Calculated properties

* Pt in Fm-3m, adsorbed atomic H on the (111) surface, unreconstructed, with the A step (close-packed, with a square microfacet), on the vicinal (557) surface with terraces 13.6 Å wide, one H per 8.3 Å of step, with H at the step, in an hcp hollow, bonded to 1 Pt of the step's foot and 2 Pt of the terrace: DFT (PBEsol) (remark: not checked against measurements; on a coarse k-mesh; may be a saddle) energy relative to the most stable step site 0.26 eV
* C in Fd-3m, cubic, Be substitutional: hybrid DFT (HSE06) shortest Be–C bond length, q = +1 1.69 Å, displacement of Be from the lattice site in charge state +1 0.01 Å, shortest Be–C bond length, q = 0 1.63 Å, displacement of Be from the lattice site in charge state 0 0.06 Å, shortest Be–C bond length, q = -1 1.62 Å, displacement of Be from the lattice site in charge state -1 0.07 Å
* amorphous indium gallium zinc oxide with an atomic ratio of In:Ga:Zn = 3:2:1, In atom (bonded to 6 O at 2.06 to 2.41 Å) (the lower in coupling of 2 such), pristine structure from quench run 2: LAK on r2SCAN geometries (remark: such values missed their lab check, which had only other elements; a learned potential made the glass) ¹¹⁵In NQCC (C_Q) -216 MHz
* Si in Fd-3m, cubic, (111) cleavage with Sb replacing Si atoms at the fracture plane, 1.95 Sb atoms/nm² (1 per 4 primitive surface cells), charge-neutral supercell, cleaved between atomic layers 2.36 Å apart, Sb on the relaxed cleavage surface: DFT (r2SCAN) Sb Bader charge -0.08 e, nearest Sb–Si separation 2.579 Å, Sb height above the topmost host atom 0.62 Å, μ(Sb) 0.01 Bohr magnetons
* cassiterite (SnO$_{2}$), Rh substituting for Sn: hybrid DFT (HSE06) spectral width of the emission at room temperature (e⁻ capture, initial q = +1) 0.55 eV
* amorphous InGaZnO4 of low density (5.24 g/cm³), O atom (neighbours Ga at 1.83 Å (which has 4 O), Ga at 1.89 Å (5 O), Ga at 1.95 Å (5 O)), defect-free, quenched sample 1, 1 eV broadening, energy scale calibrated to ZnO's measured peak: LAK with a full core hole on r2SCAN geometries (remark: such values missed their lab check; a learned potential made the glass) O K-edge onset energy (σ = 0.25 Mb) 532.86 eV, center of mass of the O K-edge XAS spectrum between 528 and 548 eV 539.20 eV, energy of the 1st of 3 peaks in the oxygen K-edge X-ray absorption spectrum 535.1 eV, position of the 2nd of 3 oxygen K-edge absorption peaks 539.4 eV, energy of the 3rd of 3 peaks in the O K-edge XAS spectrum 541.6 eV
* gas-phase dissociative electron attachment e⁻ + AgCl(PMe3) → Ag(PMe3)⁻ (as loosely held pieces) + Cl: ωB97M-V//ωB97X-D3(BJ) (remark: not checked against measurements) thermochemical onset at 0 K 3.75 eV
* Si atom dissolved interstitially in amorphous W$_{2}$N, geometry-optimized from the largest cavities, site average: RPBE on r2SCAN geometries (remark: the same calculation in r2SCAN missed its lab check; a learned potential made the glass; the glass settled further at some sites; single hops understate the barrier to diffusion) lowest single-hop migration barrier 1.22 eV, insertion energy at the transition state of the easiest hop, with respect to bulk Si 1.58 eV
* H-terminated Si$_{0.5}$Ge$_{0.5}$(100)-(2×1) (one H per dimer atom), reaction PH3 → PH2* + H* (opening one of the surface's Si-Ge bonds), 1.22 nm² periodic slab model: HSE06-D3(BJ)//r2SCAN+rVV10 (remark: not checked against measurements; one random arrangement of the alloy) reaction energy before product desorption, relative to the separated reactants -0.34 eV
* bcc Mo(211) under a thin melt-quenched MoO2 layer, layer of 41 atoms per nm², mean of 2 samples, 146 Å² surface cell: PBEsol + Boltzmann transport (remark: the same calculation in r2SCAN missed its lab check; a learned potential made the layer; a lower electronic state was found but not used) diffuse scattering fraction 1 - p (0 for specular scattering) 0.716, Δρ·d per surface, thick-film limit, averaged over current directions 7.98 μΩ cm nm, thickness-normalised excess resistivity Δρ·d for one surface of a thick film, current in the [1-1-1] direction 6.80 μΩ cm nm, thickness-normalised excess resistivity Δρ·d for one surface of a thick film, current in the [01-1] direction 9.15 μΩ cm nm
* interstitial H in amorphous In-Ga-Zn oxide (In:Ga:Zn = 3:1:2), mean over sites: hybrid DFT (HSE06) (remark: a learned potential made the glass; probably too shallow; leaves out levels buried in the valence band, so may be too shallow) filled H KS level vs. CBM, -1 charge state -1.82 eV
* one Zn atom on suspended single-layer 1H-WSe$_{2}$ containing one W vacancy, at the site where it settles coming from above: r2SCAN+rVV10 (remark: this method missed its lab check) height relative to the layer mid-plane (negative below) 0.01 Å
* surface reaction SiH$_{4}$* + Cl* → SiH$_{3}$* + HCl* on the Si-terminated TaSi$_{2}$(10-12) surface: optB88-vdW//rev-vdW-DF2 (remark: the same calculation in rev-vdW-DF2 missed its lab check; only an estimate, as no saddle converged) ΔE‡ from the separately adsorbed reactants 1.66 eV
* amorphous indium gallium zinc oxide with an atomic ratio of In:Ga:Zn = 2:1:2, In atom (neighbours O at 2.07, 2.10, 2.14, 2.16 and 2.24 Å; nearest metal In at 3.28 Å; 3.49 Å from the defect) at an O vacancy (charge +1; the missing O was bonded to 2 In, 1 Ga and 1 Zn; nearest metals Zn at 1.9 Å, In at 2.2 Å, Ga at 2.4 Å, In at 2.6 Å and Zn at 3.1 Å): LAK on r2SCAN geometries (remark: a learned potential made the glass; it may ionize in a larger cell; this form is never the stable one in HSE06) atomic s spin population ρ$_{s}$ in the PAW sphere 0.003 electrons, p-orbital spin population in the atom's PAW sphere 0.000 electrons, d component of the site-projected spin magnetisation (PAW sphere) 0.001 electrons
* rock salt ZnO, stress-free: DFT (PBEsol) a-axis length 4.264 Å
* OH-terminated α-cristobalite SiO$_{2}$(101), 4.9 single SiOH/nm², reaction O-HfBr3* + NH3 → O-HfBr2(NH2)* + HBr (co-reactant's ligand exchange; following O-H* + HfBr4 → O-HfBr3* + HBr; the grafted Hf is bonded to one O and one OH of the surface), 1.63 nm² simulation cell: rev-vdW-DF2//r2SCAN+rVV10 (remark: not checked against measurements) precursor-state adsorption energy before reaction (negative = bound) -1.14 eV, E(separated products) − E(separated reactants) 0.86 eV, reaction energy ΔE, separated reactants → separated products, at the most favorable site found 0.75 eV, reaction energy from separated reactants to adsorbed products, before desorption 0.34 eV, product desorption energy 0.52 eV
* Sn-substitutional Sb in freestanding ML SnO: hybrid DFT (HSE06) (remark: such sites, shapes and spins missed their lab check) μ$_{spin}$, net, at charge -1 0.0 Bohr magnetons, nearest-neighbor Sb–O distance in charge state -1 2.04 Å, Bader charge on Sb (q = -1) 0.95 e, μ$_{spin}$, net, at charge -2 1 Bohr magnetons, nearest-neighbor Sb–O distance in charge state -2 2.03 Å, Bader charge on Sb (q = -2) 0.30 e
* ZrIr intermetallic in Cmcm, orthorhombic: LAK (remark: not checked against measurements) S$_{F}$, summed over both spins 17.5 Å⁻², Fermi velocity averaged over the Fermi surface 6.53 ×10⁵ m/s, N(E$_{F}$) 0.327 states/(eV atom)
* W in place of one N atom 0.8 Å below the N-terminated ε-TaN(10-11) surface, relaxed W position: off-site: rev-vdW-DF2 (remark: this method missed its lab check on pure metals) substitution energy (W taken from solid W, N returned to gaseous NH3 minus 3/2 H2) 3.59 eV
* Si-rich a-SiN:H with 13 at.% H (Si$_{52}$N$_{56}$H$_{16}$ model), reaction Si-N + HF → Si-F + H-N of one molecule with one Si-N bond, for one 1.85 Å Si–N bond chosen for its low-energy transition state, attacked Si coordinated by 4 N, leaving N by 3 Si, Si–N–Si angles 110° and 131° to that bond: r2SCAN on r2SCAN+rVV10 geometries (remark: the same calculation in r2SCAN+rVV10 missed its lab check on reaction energies; the glass is a bond-switching model; the molecule splits at another bond first) energy of the product minus that of the free molecule plus the empty glass -1.54 eV
* the reaction SiH3N(C(CH3)(NCH(CH3)2))(CH(CH3)2)* → SiH2N(C(CH3)(NCH(CH3)2))(CH(CH3)2)* + H* on Si-terminated CoSi2(111): RPBE//rev-vdW-DF2 TS energy vs. gas-phase reactant 1.43 eV
* bare Mo(110), tetrakis(dimethylamido)hafnium adsorbed on a full inhibitor layer of butylphosphonic acid (bound by BuPO3H2 → PC4H10O3* + ½ H2; 5.9 per nm²), 1.54 nm² cell, gas at 10 Pa: transition-state theory on rev-vdW-DF2//r2SCAN+rVV10 (remark: not checked against measurements; with estimated vibrations) log10 of the equilibrium fractional coverage by the intact molecule at 250 °C, ignoring reactions -11.5
* C-substituted InAs (F-43m, 3.12% C occupancy on the As site, 5.6×10²⁰ cm⁻³), periodic impurity array (q = 0), undoped r2SCAN+rVV10 latt. params., w/o SOC: LAK on r2SCAN geometries (remark: the same calculation in HSE06 missed its lab check) computed energy gap change of the dopant-free host with an equal number of holes in a homogeneous neutralizing background 0.004 eV, increase in the optical gap ΔE$_{g}$,opt (undoped host, equal hole density in jellium) 0.357 eV, optical effective mass for the same hole doping modelled by a uniform neutralising background instead of dopants 0.492 m₀, unscreened plasma energy E$_{p}$ of the host crystal with the same hole density compensated by jellium instead of dopant ions 1.25 eV
* MgF2(110), reaction Mg* + 2 F* + 2 pyridine(g) → Mg vacancy + MgF2(py)2(g) (py = pyridine) at a top Mg atom (originally bonded to 5 F), 1.58 nm² cell: RPBE//r2SCAN+rVV10 (remark: not checked against measurements) overall reaction energy per atom removed 2.46 eV